First-principles data

| Compound | System | Functional | Remark | Initial-state O 1s core-level binding energy shift relative to the O average in the defect-free film [eV] | O 1s BE shift (initial state only, same atom, defective minus pristine) [eV] |
|---|---|---|---|---|---|
| low-density a-InGaZnO4 (ρ = 5.53 g/cm³) | O atom (bonded to 1 In and 2 Ga; 3.80 Å from the defect) at an O vacancy holding one H (charge -1; as H on metal; the missing O was bonded to 3 In and 1 Zn; nearest metals In at 1.7 Å, Zn at 2.0 Å, In at 2.5 Å, In at 2.7 Å and In at 2.8 Å) | DFT (r2SCAN) | not checked against measurements; a learned potential made the glass; it may ionize in a larger cell; metals trap two of the electrons, and in HSE06 such forms are almost never as stable as charge +1; without the cell's charged background, about 0.2 eV higher per unit of positive charge; with the core hole its sign may differ | 0.69 | -0.06 |